Computed values

According to r²SCAN+rVV10, Pt2VSe3 [P21/m] has a Pt 5d electron count per atom (filled states) of 8.8, a Pt 5d-band center vs. EF (occupied states) of -3.65 eV, a V 3d electron count per atom (filled states) of 3.8, a V 3d-band center vs. EF (occupied states) of -2.12 eV, a Se 4p electron count per atom (filled states) of 4.3 and a Se 4p-band center vs. EF (occupied states) of -3.79 eV.
At the r²SCAN level, RhCu2SeS2 [C2/m] shows a Cu 3d electron count per atom (filled states) of 9.6, a Cu 3d-band center vs. EF (occupied states) of -2.70 eV, a Rh 4d electron count per atom (filled states) of 7.9, a Rh 4d-band center vs. EF (occupied states) of -2.97 eV, a Se 4p electron count per atom (filled states) of 4.5 and a Se 4p-band center vs. EF (occupied states) of -4.25 eV.
According to r²SCAN+rVV10, PaBaRbSe4 [I4mm] has a Rb 4p electron count per atom (filled states) of 6.0, an occupied Rb 4p band center relative to the valence band maximum of -10.43 eV, a Ba 5p electron count per atom (filled states) of 6.0, an occupied Ba 5p band center relative to the valence band maximum of -13.22 eV, a Pa 6d electron count per atom (filled states) of 2.9 and a Pa 5f electron count per atom (filled states) of 1.7.
At the r²SCAN+rVV10 level, ZnK2GeBr6 [R3] shows a K 3p electron count per atom (filled states) of 6.0, an occupied K 3p band center relative to the valence band maximum of -12.74 eV, a Zn 3d electron count per atom (filled states) of 10, an occupied Zn 3d band center relative to the valence band maximum of -6.48 eV, a Ge 4s electron count per atom (filled states) of 1.9 and an occupied Ge 4s band center relative to the valence band maximum of -5.75 eV.